## Ta4Mo3 in R-3m
r2SCAN-L results
cell volume per atom: 17.0 Å³/atom

## Hf2RuZn in P4/mmm, (110)-oriented surface, d_slab = 13.6 Å
PBEsol results
DOS within ~0.2 eV of EF: 0.511 states/eV per atom

## Rb2PdO2 in Immm, (010)-oriented surface, d_slab = 12.3 Å
r2SCAN+D3(BJ)-ATM results
ionisation energy: 2.45 eV

## ZrNb2VN4 in Imm2, (100)-oriented surface, d_slab = 5.9 Å
HSE06 results
remark: doubtful: it includes the strain energy of another functional's geometry
surface energy per unit area: 2.59 J m-2

## Ga7AlSe7S in P3m1, Ge_Ga (site 4 of 7), substituted fraction x = 1/21
PBEsol+D3 results
remark: doubtful
cell spin magnetic moment: 0.244 Bohr magnetons
highest spin moment of any atom: 0.032 Bohr magnetons

## OsO2Cl2 in I4/mmm, 2D form, number of layers: 3
r2SCAN+D3(BJ)-ATM results
remark: doubtful
energy of cleavage: 0.30 J m-2

## MgCu6Si2 in P4/mmm
r2SCAN results
DOS within ~0.4 eV of EF: 0.274 states/eV per atom

## Pt5Sn in C2/m
PBEsol results
min. optical phonon freq. at Γ (imag. as negative): 74.55 1/cm